Simulation summary

- gas-phase reaction TaF4(NEtMe) → TaF3(NEtMe) + F: a collision-limit estimate on ωB97M(2)//PBE0-D3(BJ) (remark: not checked against measurements) log10 of the upper limit to the high-pressure-limit rate constant (s⁻¹) at 200 °C -47.5, log10 of the upper limit to the high-pressure-limit rate constant (s⁻¹) at 300 °C -36.2, log10 of the upper limit to the high-pressure-limit rate constant (s⁻¹) at 400 °C -28.3
- the gas-phase reaction InH2Ph → InH2 + Ph: a collision-limit estimate on ωB97M-V//PBE0-D3(BJ) (remark: not checked against measurements) log10 of the upper limit to the high-pressure-limit rate constant (s⁻¹) at 200 °C -16.7, log10 of the upper limit to the high-pressure-limit rate constant (s⁻¹) at 300 °C -10.6, log10 of the upper limit to the high-pressure-limit rate constant (s⁻¹) at 400 °C -6.4
- gas-phase reaction Ge(NMe2)(OiPr)3 → Ge(NMe2)(OiPr)2 + OiPr: a collision-limit estimate on PBE0-D3(BJ) (remark: not checked against measurements) log10 of the upper limit to the high-pressure-limit rate constant (s⁻¹) at 200 °C -19.0, log10 of the upper limit to the high-pressure-limit rate constant (s⁻¹) at 300 °C -12.0, log10 of the upper limit to the high-pressure-limit rate constant (s⁻¹) at 400 °C -7.1
- gas-phase reaction BiH2(hmds) → BiH2 + hmds, hmds: bis(trimethylsilyl)amido: a collision-limit estimate on CCSD(T)//PBE0-D3(BJ) (remark: not checked against measurements) log10 of the upper limit to the high-pressure-limit rate constant (s⁻¹) at 200 °C -7.6, log10 of the upper limit to the high-pressure-limit rate constant (s⁻¹) at 300 °C -2.9, log10 of the upper limit to the high-pressure-limit rate constant (s⁻¹) at 400 °C 0.4